Computed values

optB88-vdW//rev-vdW-DF2 run on reaction Ni(CH2CHCH2)(Cp)* → Ni(CH2CCH2)(Cp)* + H* on Ni-terminated δ-Ni2Si(100) (axes b < a < c) precovered with 22.9 Ni per nm², periodic surface cell of 1.05 square nanometres (remark: the same calculation in rev-vdW-DF2 missed its lab check on clean surfaces' barriers; the program warned about an electronic state) finished: apparent activation barrier, referenced to the gas-phase reactant = -2.73 eV, change in transition-state energy from the clean surface, with both energies relative to the gas = -1.28 eV
r²SCAN+rVV10 run on bare, unpassivated (001) surface of the monoclinic polymorph of HfO₂, surface Hf atom (bonded to H and 6 O; 1.1 Å below the adsorbate-free surface's top heavy atom) beside reacted trisilylamine (split into H8NSi3 (on Hf and O) and H (on Hf)), adsorbed at a surface density of 0.95 × 10¹⁴ per cm² (remark: the surface is metastable, as it has a lower form; other products may be lower) finished: bond distance R(Hf–H) = 2.00 Å, minimum Hf–O bond length = 2.01 Å, max. Hf-O bond distance = 2.28 Å
r2SCAN run on polar orthorhombic (Pca21) ZrO₂ with La on 6.25% of the cation sites and Ta on 6.25% of the cation sites, (001) epitaxial film, biaxial strain of +2%, alloy modelled by one Zr₂₈La₂Ta₂O₆₄ SQS, spatially uniform switching by oxygen transit through the metal planes, via Pbcm (remark: the same calculation in r2SCAN+rVV10 missed its lab check; real films switch at far lower fields) finished: homogeneous-switching coercive field from the path's steepest slope, forward = 14.6 MV/cm, intrinsic Ec from the steepest slope of the path (backward) = 14.5 MV/cm
harmonic transition-state theory on r²SCAN+rVV10//rev-vdW-DF2 run on reaction Ru(cod)(CO)3* → Ru(CO)3* + cod* on Ru(0001), cod: 1,5-cyclooctadiene (remark: the same calculation in rev-vdW-DF2 missed its lab check on barriers; a ligand is bound by another atom than usual) finished: base-10 logarithm of the per-site reverse rate constant in s⁻¹ at 300 °C and unit coverages = -10.1